Simulation summary

- ScAgS2 (space group #5): PBEsol lowest optical phonon at the zone centre (negative if imaginary) 50.54 cm⁻¹
- CuMo5 (space group #65), fixed TiMo5 cell: EAM (force field) lowest optical phonon at the zone centre (negative if imaginary) 147.7 cm⁻¹
- SrCdSi (space group #194): PBEsol lowest optical phonon at the zone centre (negative if imaginary) 49.94 cm⁻¹
- LiThNSe (space group R-3m): PBEsol lowest optical phonon at the zone centre (negative if imaginary) 82.52 cm⁻¹, mean electronic relative permittivity 6.857, long-wavelength refractive index (mean over directions) 2.619
- SrSiO3 (space group Pm-3m), -2.4% uniaxial strain along [110]: PBEsol lowest optical phonon at the zone centre (negative if imaginary) 241.9 cm⁻¹, mean lattice thermal conductivity at 300 K 17.54 W/(m K), mean lattice thermal conductivity at 300 K with a single isotope of each element 17.65 W/(m K)
- pyrite-type titanium(IV) oxide (space group #205): HSE06 lowest optical phonon at the zone centre (negative if imaginary) -228.0 cm⁻¹
- cubic rubidium silicofluoride (space group #225): PBEsol lowest optical phonon at the zone centre (negative if imaginary) 68.51 cm⁻¹
- SrLaPSe (space group #160), (0001) plane strained biaxially by +1.6%, remaining dimensions unchanged: r2SCAN lowest optical phonon at the zone centre (negative if imaginary) 88.46 cm⁻¹, mean electronic relative permittivity 7.133, long-wavelength refractive index (mean over directions) 2.671
- CrCuTe4 (space group #10), fixed CrAuTe4 cell: PBEsol lowest optical phonon at the zone centre (negative if imaginary) 50.53 cm⁻¹
- Ga2Al2N3As (space group #156), (0001) plane strained biaxially by +3%, remaining dimensions unchanged: PBEsol lowest optical phonon at the zone centre (negative if imaginary) 61.80 cm⁻¹
- NaCl-type cadmium monosulfide, (110) plane strained biaxially by +0.5%: MACE-MPA-0 (machine-learned potential) lowest optical phonon at the zone centre (negative if imaginary) 111.3 cm⁻¹
- Pb2OSe (space group #122): PBEsol lowest optical phonon at the zone centre (negative if imaginary) -85.68 cm⁻¹
- RbLi2As (space group #166): PBEsol+D3(BJ) lowest optical phonon at the zone centre (negative if imaginary) 55.59 cm⁻¹
- Ta2Cu (space group #11): PBEsol lowest optical phonon at the zone centre (negative if imaginary) 68.07 cm⁻¹
- Hf4IrAu (space group #123), +1% [001] uniaxial strain: PBEsol lowest optical phonon at the zone centre (negative if imaginary) 64.43 cm⁻¹
- Mg4Zn4S5Se3 (space group #160): r2SCAN lowest optical phonon at the zone centre (negative if imaginary) 27.02 cm⁻¹, mean lattice thermal conductivity at 300 K 10.59 W/(m K), lattice thermal conductivity across the c axis at 300 K 12.59 W/(m K), lattice thermal conductivity along the c axis at 300 K 6.599 W/(m K), mean lattice thermal conductivity at 300 K with a single isotope of each element 11.12 W/(m K)
- Mn2P (dimanganese phosphide) (space group #129): PBEsol (remark: not the ground state) lowest optical phonon at the zone centre (negative if imaginary) 153.5 cm⁻¹
- Ga3AlAs3Sb (space group Amm2): r2SCAN lowest optical phonon at the zone centre (negative if imaginary) 53.02 cm⁻¹
- SnZrCl6 (space group #148), ε = +1.6% along [0001], all other strain components zero: PBEsol lowest optical phonon at the zone centre (negative if imaginary) 48.37 cm⁻¹
- PdRuF6 (space group #148), (0001) plane strained biaxially by +1%: r2SCAN lowest optical phonon at the zone centre (negative if imaginary) -857.5 cm⁻¹
- YPdAgGe2 (space group I-4m2): MACE-MPA-0 (machine-learned potential) lowest optical phonon at the zone centre (negative if imaginary) 63.73 cm⁻¹
- Mg4ZnO5 (space group I4/mmm): PET-OMat-S+D3(BJ) (machine-learned potential) lowest optical phonon at the zone centre (negative if imaginary) 130.6 cm⁻¹, mean lattice thermal conductivity at 300 K 19.50 W/(m K), lattice thermal conductivity across the c axis at 300 K 22.20 W/(m K), mean lattice thermal conductivity at 300 K with a single isotope of each element 20.41 W/(m K)
- Y2Cl3I3 (space group #174): PET-MAD-S 1.6 (machine-learned potential) (remark: doubtful: it relaxed to a cell whose proportions differ from the given one's by over 8%) lowest optical phonon at the zone centre (negative if imaginary) 38.35 cm⁻¹
- CaLa2Zn (space group #123), (100) plane strained biaxially by +0.8%: r2SCAN lowest optical phonon at the zone centre (negative if imaginary) 66.06 cm⁻¹